DFT results

KZnCrF₆ [P3̄1c] was studied in r2SCAN+U (remark: without LO-TO splitting), where its highest Γ-point phonon frequency equals 587 1/cm.

SrMnN₂ [P2₁/c] was studied in r2SCAN+U (remark: without LO-TO splitting), where its highest Γ-point phonon frequency equals 676 1/cm.

Within r²SCAN, CuMgScSe₃ [Cmcm] (remark: without LO-TO splitting) is found to have a highest Γ-point phonon frequency of 286 1/cm.

Sr2GeP2 [P21/c] was studied in r2SCAN+rVV10 (remark: without LO-TO splitting), where its highest Γ-point phonon frequency equals 381 1/cm.

AlB2-type MnB₂ was studied in r²SCAN (remark: without LO-TO splitting), where its highest Γ-point phonon frequency equals 876 1/cm.

GaSiAsSe [P3m1] was studied in r2SCAN+rVV10 (remark: without LO-TO splitting), where its highest Γ-point phonon frequency equals 450 1/cm.

τ-MnAl [P4/mmm] was studied in r²SCAN (remark: without LO-TO splitting), where its highest Γ-point phonon frequency equals 321 1/cm.

sperrylite (PtAs₂) was studied in r²SCAN (remark: without LO-TO splitting), where its highest Γ-point phonon frequency equals 288 1/cm.

Within r2SCAN+rVV10, As2SeS2 [P21/c] (remark: without LO-TO splitting) is found to have a highest Γ-point phonon frequency of 372 1/cm.

CaYAgSe3 [P21/m] was studied in r²SCAN (remark: without LO-TO splitting), where its highest Γ-point phonon frequency equals 211 1/cm.

Ca₂Zr₇O₁₆ [R3̄] was studied in r²SCAN (remark: without LO-TO splitting), where its highest Γ-point phonon frequency equals 785 1/cm.

Within r²SCAN, SrTa₂O₆ [P4/mmm] (remark: without LO-TO splitting) is found to have a highest Γ-point phonon frequency of 906 1/cm.

BiAsTeSe₂ [R3m] was studied in r2SCAN+rVV10 (remark: without LO-TO splitting), where its highest Γ-point phonon frequency equals 210 1/cm.

Within r²SCAN, CrSbSe [P2₁3] (remark: without LO-TO splitting) is found to have a highest Γ-point phonon frequency of 247 1/cm.

ordered Cu₃Ta₀.₅Nb₀.₅Te₄ [P4̄m2] was studied in r2SCAN+rVV10 (remark: without LO-TO splitting), where its highest Γ-point phonon frequency equals 266 1/cm.

Within r2SCAN+rVV10, LaHgTc₂O₈ [P3̄m1] (remark: has imaginary modes; without LO-TO splitting) is found to have a highest Γ-point phonon frequency of 956 1/cm.